[HISS] Ga4ZnLiCo6 (space group I4/mmm, #139): density of states within about 0.4 eV of the Fermi level = 0.248 states/eV per atom
[HSE03] CsCl-type RuSi (space group Pm-3m), V substituting for Ru, 1 in 16: density of states within about 0.4 eV of the Fermi level = 0.267 states/eV per atom
[r²SCAN+SOC] Zn2Pd3AgCa4 (space group C2, #5): density of states within about 0.4 eV of the Fermi level = 0.431 states/eV per atom
[r2SCAN] ZrY3As4 (space group Cmmm, #65), Sb incorporated on the As sublattice (next to 4 Y and 2 Zr), 1 in every 16 substituted: density of states within about 0.4 eV of the Fermi level = 0.253 states/eV per atom
[r²SCAN+D3(BJ)-ATM+SOC] PtBiSb (space group P213), neutral Bi-on-Pt antisite, 24-atom cell: density of states within about 0.4 eV of the Fermi level = 0.368 states/eV per atom
[GFN1-xTB (tight binding)] γ-Ti3O5 (space group C2/c), S substituting for O (site 1 of 3), 1 in 20: density of states within about 0.4 eV of the Fermi level = 1.425 states/eV per atom
[r2SCAN] TiMo3S6Te2 (space group P1): density of states within about 0.4 eV of the Fermi level = 0.348 states/eV per atom
[OFR2] InAg3La3 (space group P-1, #2): density of states within about 0.4 eV of the Fermi level = 1.075 states/eV per atom